{"formula": "ordered Ga0.5Al0.5P0.5As0.5(11-20) surface", "sg": "P3m1, No. 156", "case": "3.9 Å film", "xc": "DFT-PBEsol", "ionization potential (IP) [eV]": 5.7}
{"formula": "zincblende ZnSe(1 1 0) surface", "sg": "F-43m, No. 216", "case": "11.9 Å film", "xc": "DFT-PBEsol", "ionization potential (IP) [eV]": 5.7, "lab value": "ionisation energy = 6.82 eV ((110) face, photothreshold)"}
{"formula": "MgZnHgTe3(1 0 0) surface", "sg": "Imm2, No. 44", "case": "6.7 Å film", "xc": "DFT-PBE", "ionization potential (IP) [eV]": 5.0}
{"formula": "HfZrO4", "sg": "I41/a", "case": "(110) surface, 3.6 Å film", "xc": "DFT-PBE", "ionization potential (IP) [eV]": 6.2}
{"formula": "ordered AlP0.4As0.6(11-20) surface", "sg": "R3m, No. 160", "case": "8.0 Å film", "xc": "DFT-PBE", "ionization potential (IP) [eV]": 5.5}
{"formula": "InTe", "case": "free-standing 2D crystal", "xc": "HSE03", "ionization potential (IP) [eV]": 5.8}
{"formula": "WS2", "case": "free-standing 2D crystal", "xc": "vdW-DF-cx", "ionization potential (IP) [eV]": 5.8}
{"formula": "wurtzite MgSe(11-20) surface", "case": "6.3 Å film", "xc": "r²SCAN+D3(BJ)", "ionization potential (IP) [eV]": 6.3}